Calculated properties

formula	space group	case	functional	remark	result
Ti6Ga2As	P-62m	-	r²SCAN	-	reflectivity at 450 nm 47 %; reflectivity at 550 nm 43 %; reflectivity at 633 nm 52 %; reflectivity at 650 nm 52 %
TaRuIrPt	Pmmm	-	r²SCAN	-	stiffness matrix element C11 495 GPa; stiffness matrix element C12 240 GPa; stiffness matrix element C13 228 GPa; stiffness matrix element C22 518 GPa; stiffness matrix element C23 194 GPa; stiffness matrix element C33 534 GPa
Sc2Ga2Te	R-3m	-	r²SCAN	-	stiffness matrix element C11 162 GPa; stiffness matrix element C12 42.3 GPa; stiffness matrix element C13 42.2 GPa; stiffness matrix element C33 112 GPa; stiffness matrix element C44 53.1 GPa; stiffness matrix element C14 -17.3 GPa
Na4TlBr5	Immm	-	r2SCAN+rVV10	-	formation energy -1.6 eV atom⁻¹
CeCo2GeN	Cmcm	-	r²SCAN	-	electron occupation of the 4s subshell per germanium atom 1.4; centre of gravity of the occupied Ge 4s states with respect to the Fermi energy -9.42 eV; electron occupation of the 4p subshell per germanium atom 3.0; centre of gravity of the occupied Ge 4p states with respect to the Fermi energy -3.54 eV; electron occupation of the 2p subshell per nitrogen atom 4.0; centre of gravity of the occupied N 2p states with respect to the Fermi energy -4.56 eV
MnRhO4	Cmmm	-	r2SCAN+U	-	saturation magnetic polarisation J_s 0.41 T; DOS spin polarization at E_F 64 %
V4GaC2As	P-6m2	-	r²SCAN	metallic, and in good metals electrons carry most of the heat	Wiedemann–Franz estimate of κ_e at T = 300 K 22 W/(m·K); B/G 1.54; longitudinal elastic wave velocity (v_l) 7.49 km/s; shear wave velocity 4.42 km/s; average elastic wave velocity v_m 4.89 km/s; Debye temperature θ_D 640 K; minimum lattice thermal conductivity 1.8 W/(m·K)
CaMg2Pt	Pnma	-	r²SCAN	-	shear modulus of elasticity 25.7 GPa; modulus of elasticity in tension 67.6 GPa; Poisson coefficient 0.31; volumetric mass density 5.29 g/cm³; bulk modulus 60.3 GPa; A^U 0.22
Sr2AgAuSb2	P-6m2	-	r2SCAN+rVV10	-	EFG V_zz (Sr) 0.17 ×10²¹ V/m²; EFG asymmetry (Sr) 0.00; Sr NQCC (absolute value) 1.23 MHz; highest Sr NQR frequency 0.205 MHz; EFG V_zz (Ag) 17.9 ×10²¹ V/m²; EFG asymmetry (Ag) 0.00
La2MgIr4Si3	P-4m2	-	r²SCAN	-	CIELAB lightness L* 74; colour parameter a* -2; CIE b* -1; chroma C* 2
SrYSb	I4/mmm	-	r2SCAN+rVV10	-	strontium 4d density of states at the Fermi energy per eV per strontium atom 0.52; yttrium 4d density of states at the Fermi energy per eV per yttrium atom 0.96; antimony 5s density of states at the Fermi energy per eV per antimony atom 0.010; antimony 5p density of states at the Fermi energy per eV per antimony atom 0.074
SbO(AsO4)	C2/c	-	r²SCAN	-	valence-band hole effective mass at an angle of 6° to the reciprocal axis c* 2.4 m_0; hole band mass in a direction inclined at 6° to [100] 6.5 m_0; b-axis hole mass m_h,b 10 m_0
Gd3Mg3Hg2Zn	P-62m	155Gd Mössbauer spectrum	r²SCAN	-	gadolinium isomer shift δ_IS (rel. to source in SmPd3 matrix) 0.37 mm/s; EFG asymmetry (Gd) 0.51
KCr2HfO8	C2/m	-	r2SCAN+U	-	V/N 17 Å³/atom
AgPd(SO4)2	C2/m	-	r²SCAN	-	hole eff. mass (9° from [10−1]) 0.89 m_0; b-axis hole mass m_h,b 2.4 m_0; hole eff. mass (17° from [101]) 4.3 m_0
Tl3NpO6	Fm-3m	-	r²SCAN	-	formation energy -1.6 eV atom⁻¹